| Crystal | Symmetry | System | Theory | Remark | Result |
|---|---|---|---|---|---|
| zinc-blende silicon carbide | - | copper incorporated on the silicon sublattice (CuSi), 3C polytype, charge +1, spin 1, about C3v symmetry, nucleus: C with 4 Si at 1.89 Å, 4.73 Å from the atom with the most spin, mean of 3 alike | DD-PBE0 on HSE06 geometries | - | isotropic ¹³C hyperfine coupling a 3.23 MHz; axial ¹³C hyperfine coupling b (A∥ = a + 2b) 1.56 MHz; net spin on the atom (in its Voronoi cell) 0.026 electrons |
| cubic carbon | Fd3̄m, No. 227 | substitutional chromium (CrC), charge -1, spin 1/2, about D2d symmetry, nucleus: C with 4 C at 1.50 to 1.56 Å, 2.57 Å from the atom with the most spin, mean of 8 alike | r²SCAN on HSE06 geometries | in a test radical the isotropic part was over 25% off the all-electron value | isotropic ¹³C hyperfine coupling a 2.99 MHz; axial ¹³C hyperfine coupling b (A∥ = a + 2b) 1.42 MHz |